DFT results

TiN (100), bare, reaction [C2H5O]* + Ru(EtCp)(dmpd) → dmpd* + [C2H5O]Ru(EtCp) (Ru(EtCp)(dmpd) = (2,4-dimethylpentadienyl)(ethylcyclopentadienyl)ruthenium) at a full inhibitor layer of ethanol (bound by EtOH → C2H5O* + ½ H2; 6.7 per nm²), lateral cell area 1.78 nm², under 10 Pa of gas by transition-state theory on optB88-vdW//r2SCAN+rVV10 (remark: not checked against measurements; from a constrained structure, not a true saddle; its electronic state is in doubt; with estimated vibrations) => log10 of the rate constant of the reaction from the adsorbed state in s⁻¹ (250 °C) -48.5
a-Al2O3 slab with 7.2 surface OH per nm², reaction O-H* + AlMe2(OiPr) → O-AlMe(OiPr)* + CH4 (AlMe2(OiPr) = isopropoxodimethylaluminium), lateral cell area 1.11 nm², under 10 Pa of gas by transition-state theory on optB88-vdW//r2SCAN+rVV10 (remark: r2SCAN+rVV10 missed its lab check on sticking probabilities; includes a surface proton's move; one patch of a glass that a learned potential made; the slab has a lower form; with estimated vibrations) => log10 of the rate constant of the reaction from the adsorbed state in s⁻¹ (250 °C) 6.3
amorphous SiO2 with 4.1 OH per nm², reaction SiMe2(nBu)(NMe2) → SiC8H21N(H)* (in which the surface's O-H bond parts, with what it took from the surface in brackets; SiMe2(nBu)(NMe2) = butyl(dimethylamino)dimethylsilane), 1.45 nm² cell, gas at 10 Pa by transition-state theory on ωB97M-V//r2SCAN+rVV10 (remark: r2SCAN+rVV10 missed its lab check on sticking probabilities; one patch of a glass that a learned potential made; the saddle may be that of another motion; the slab has a lower form) => log10 of the rate constant of the reaction from the adsorbed state in s⁻¹ (250 °C) 10.4
a-Si3N4 with 4.3 NH2/nm² and 4.3 NH/nm², reaction N-H* + MoCl5 → N-MoCl4* + HCl at a full inhibitor layer of 1,2,4-triazole (bound by triazole + NH2* → C2H2N3* + NH3; 3.4 per nm²), lateral cell area 1.16 nm², under 10 Pa of gas by transition-state theory on HSE06-D3(BJ)//r2SCAN+rVV10 (remark: not checked against measurements; its edge-sharing tetrahedra may be unusually reactive; one patch of a glass that a learned potential made; the slab has a lower form; with estimated vibrations) => log10 of the rate constant of the reaction from the adsorbed state in s⁻¹ (400 °C) -9.0
bare Ru(0001), reaction [C6H17N2Si]* + Ti(NMe2)4 → NMe2* + [C6H17N2Si]Ti(NMe2)3* (Ti(NMe2)4 = tetrakis(dimethylamido)titanium) at a full inhibitor layer of bis(dimethylamino)dimethylsilane (bound by SiMe2(NMe2)2 → SiC6H17N2* + ½ H2; 1.9 per nm²), less one molecule per cell,, 1.57 nm² cell, gas at 10 Pa by transition-state theory on rev-vdW-DF2//r2SCAN+rVV10 (remark: not checked against measurements; from a constrained structure, not a true saddle; with estimated vibrations) => log10 of the rate constant of the reaction from the adsorbed state in s⁻¹ (250 °C) -15.5
Cu2O(100) with 5.6 bridging OH per nm² (a model of copper's native oxide), reaction [C4H9O3P]H* + Ru(EtCp)2 → [C4H9O3P]Ru(EtCp)* + EtCpH (Ru(EtCp)2 = bis(ethylcyclopentadienyl)ruthenium) at a full inhibitor layer of butylphosphonic acid (bound by BuPO3H2 + OH* → PC4H10O3* + H2O; 5.6 per nm²), less one molecule per cell,, 1.43 nm² cell, gas at 10 Pa by transition-state theory on optB88-vdW//r2SCAN+rVV10 (remark: not checked against measurements; from a constrained structure, not a true saddle; the reference layer relaxed to a lower form; with estimated vibrations) => log10 of the rate constant of the reaction from the adsorbed state in s⁻¹ (250 °C) -35.3
clean Cu(111) surface, reaction Ru(EtCp)2 → Ru(EtCp)* + EtCp* (Ru(EtCp)2 = bis(ethylcyclopentadienyl)ruthenium) at a full inhibitor layer of 1-hexyne (bound by BuCCH → C6H9* + ½ H2; 6.1 per nm²), lateral cell area 1.48 nm², under 10 Pa of gas by transition-state theory on optB88-vdW//r2SCAN+rVV10 (remark: not checked against measurements; a structure isn't fully relaxed; a surface atom is drawn up, over an unknown barrier; from a constrained structure, not a true saddle; its electronic state is in doubt; with estimated vibrations) => log10 of the rate constant of the reaction from the adsorbed state in s⁻¹ (250 °C) -38.8
Si(100)-(2×1), with one OH and one H on each dimer, and every OH on the same side of the row, reaction Si-H* + aniline → Si-NHPh* + H2, 1.18 nm² cell, gas at 10 Pa by transition-state theory on ωB97M-V//r2SCAN+rVV10 (remark: r2SCAN+rVV10 missed its lab check on sticking probabilities; with estimated vibrations) => log10 of the rate constant of the reaction from the adsorbed state in s⁻¹ (250 °C) -4.3